compound, space group, case, method, remark, result
reaction WOCl₄(g) + 5 SiH₄(g) → WSi₂(s) + 2 SiCl₂(g) + SiO(g) + 10 H₂(g), -, -, CCSD(T) with measured sublimation enthalpies and rev-vdW-DF2's formation energy of the solid, -, enthalpy of reaction at 298 K 0.24 eV
Al8SbAs7, F-43m, "interstitial Ag, an ordered alloy", DD-RSH-CAM, -, "closest silver–aluminum distance, charge state +1 2.64 Å; closest silver–aluminum distance, charge state 0 2.62 Å"
single interstitial Zn atom in a-W₃₆Si₁₄N₅₀, -, "relaxed from the largest voids, mean over sites", r2SCAN, this method missed its lab check; a learned potential made the glass; some hops end in hardly any well; single hops understate the barrier to diffusion, "smallest single-jump activation barrier 1.21 eV; solution energy at the saddle point of the lowest-barrier hop, relative to bulk Zn 1.47 eV"
wurtzite ZnO, P63mc, "Cu on Zn's site next to S on O's site, charge +1, spin 1, about Cs symmetry, nucleus: Cu with 3 O at 1.88 to 1.90 Å and 1 S at 2.24 Å, part of the defect and with the most spin", PBEsol on HSE06 geometries, another electronic state than HSE06's, N↑ − N↓ in the atom's Voronoi cell 0.699 electrons
rhombohedral lanthanum aluminum oxide, -, "interstitial Br diffusion, path: the lowest for long-range travel, charge -1", HSE06, "rough, as the host's stress is far from linear; a rival form or path lies close; an unconfirmed saddle; not checked against measurements", lowest eigenvalue of the saddle-point elastic dipole tensor relative to the orientation-averaged ground state (positive for lattice expansion) -3.8 eV; intermediate principal value of the saddle-point elastic dipole tensor relative to the orientation-averaged ground state (positive = expansive) 2.6 eV; largest principal value of the saddle-point elastic dipole tensor relative to the orientationally averaged ground-state dipole tensor (positive for lattice expansion) 4.3 eV
dissociation of adsorbed (CH₃)₂NNH₂ into adsorbed CH₃N(CH₂)NH₂ and H on Co(0001), -, -, rev-vdW-DF2, this method missed its lab check, "ETS − EIS, with the adsorbed reactant as initial state 0.79 eV; apparent activation barrier, referenced to the gas-phase reactant -0.53 eV"
bare GaN(101̄0) surface, -, "ordered monolayer of the sulfonic acid C18H38O3S (R-SO3H → RSO3* + H*, R = octadecyl, H* on a surface anion), 4.06 molecules per nm², 2 per cell", rev-vdW-DF2, this kind of calculation missed its lab check, "SAM thickness (uncoated surface's top atom to molecules' top atom, H atoms excluded) 19.1 Å"
"polar orthorhombic (Pca21) Hf0.5Zr0.5O2 with Sr on 3.12% of the cation sites, compensating vacancies on 1.56% of the O sites and uncompensated vacancies on 3.12% of the O sites", -, "stress-free, one quasi-random Zr16Hf15SrO61 cell", PBEsol, not checked against measurements, "bulk modulus (Voigt–Reuss–Hill average) 200 GPa; isotropic aggregate shear modulus, (GV + GR)/2 97 GPa"